With DFT (r2SCAN), we obtain for hexagonal LiMg₄Ru₂H₁₃ (0001) [P6₃/mmc, #194] (outermost layer MgH₃, subsurface Ru) a surface energy of 0.47 J/m².
Calculations on Pm incorporated on the Y sublattice (PmY) in rhombohedral Y₄Ti₃GeO₁₄ [R3̄m, #166] (Wyckoff site 3a, (x, y, z) = (0, 0, 0), atomic chemical potentials minimizing the defect formation energy) with r2SCAN with HSE06 band edges yield a formation energy with Fermi level in mid gap of -0.02 eV.
With hybrid DFT (HSE06), we obtain for Si on Ga's site in GaAl2N3 [Cc] a transition level above valence band (+1/0) of 4.49 eV and a transition level below conduction band (+1/0) of 0.07 eV.
Calculations on a Se vacancy (VSe) in monoclinic GeAsSe [C2/m, #12] (growth conditions most conducive to defect formation) with r2SCAN+rVV10 with HSE06 band edges yield a formation energy with Fermi level in mid gap of 1.04 eV.
Calculations on Se vacancy in Sb2Se3 [C2/m] (site 4i at 0.12 0 0.96) with r2SCAN+rVV10 with HSE06 band edges (remark: further charges may be stable) yield a zero phonon line (electron capture at charge +1) of 0.50 eV, a relaxation energy (electron capture at charge +1) of 0.29 eV, a mean phonon energy (electron capture at charge +1) of 13 meV, a lower bound on the Huang Rhys factor (electron capture at charge +1) of 22.2 and a classical barrier to nonradiative capture (electron capture at charge +1) of 0.04 eV.
Calculations on a Sn vacancy (VSn) in tetragonal Ga₄SnSb₂Se [I4̄2m, #121] with DD-RSH-CAM (remark: further charges may be stable) yield a transition level above valence band (-1/-2) of 0.46 eV and a transition level below conduction band (-1/-2) of 0.28 eV.
With r2SCAN with HSE06 band edges, we obtain for a C antisite on the Al site (CAl) in hexagonal Al₅C₃N [P6₃mc, #186] (Wyck. 2b, frac. coords. 1/3 2/3 0.08) (remark: further charges may be stable) a transition level above valence band (+1/0) of 1.60 eV and a transition level below conduction band (+1/0) of 0.02 eV.
With r2SCAN+U, we obtain for the (110) surface of Ni3Mo2O8(TeO3) [C2/m] (ending in O over Ni, O (out of MoO2), MoO (out of MoO2), O and O) an outer atoms move out from slab middle (O) of 0.07 Å.
With r2SCAN+rVV10 with HSE06 band edges, we obtain for Ni incorporated on the Sb sublattice (NiSb) in stibnite-type BiSbSe₃ (growth conditions most conducive to defect formation) a formation energy with Fermi level in mid gap of 1.09 eV.
Calculations on a neutral O vacancy (VO) in α-quartz silica (charge state 0) with RPA+ on HSE06's orbitals (remark: this method missed its lab check) yield a formation energy (against half a free O2 molecule) of 5.69 eV.
With DFT (r2SCAN), we obtain for orthorhombic Pr₃Mn₄Sn₄ (011) [Immm, #71] (outermost layer Pr, subsurface Mn and Sn) a surface energy of 0.96 J/m².
With r2SCAN with HSE06 band edges, we obtain for an Ag vacancy (VAg) in orthorhombic AgBi₂InS₅ [Cmc2₁, #36] (growth conditions most conducive to defect formation) a formation energy with Fermi level at valence band top (charge +1) of 0.69 eV and a formation energy with Fermi level at valence band top (charge -1) of 1.18 eV.
Calculations on a disordered solid solution of Co₂₁Ga₁.₅Cr₀.₅B₆ [Fm3̄m, #225] with DFT (r2SCAN) yield a mean nearest neighbour distances (Co–Ga) of 2.37 Å and a mean nearest neighbour distances (Co–Cr) of 2.34 Å.
Calculations on the (210) surface of BaSi2O5 [Pnma] (ending in half a plane of O over O and Ba, from the bulk band edges) with hybrid DFT (HSE06) yield an ionization potential of 8.11 eV.
With DFT (r2SCAN), we obtain for the (01-12) surface of LaYPt2Ga2 [P-3m1] (ending in Pt over Ga) an outer atoms move out from slab middle (Pt) of -0.84 Å.
Calculations on the (001) surface of BaAg3Al2 [Cmcm] (ending in BaAg3 over 2 Al and, on the other side, ending in 2 Al over BaAg3) with DFT (r2SCAN) yield a mean surface energy of 0.99 J/m² and a mean tensile surface stress averaged over directions of 0.5 N/m.